DFT results

α-cristobalite SiO2(101) slab bearing 4.9 single silanols (≡Si-OH) per square nanometer of surface, band of the bend of OH bonded to Si (mixed with the Si-O stretch of OH bonded to Si; 3 modes per cell) at the reacting site after the step Al-O-H* + HfCl4 → Al-O-HfCl3* + HCl (earlier: AlMe3 monomer binds at O-H and loses Me as CH4, then H2O replaces the grafted group's Me with OH, releasing CH4 (twice)), 1.6 nm² cell by r2SCAN+rVV10 (remark: the product may have lower forms) => share of the named motion in the band 68 %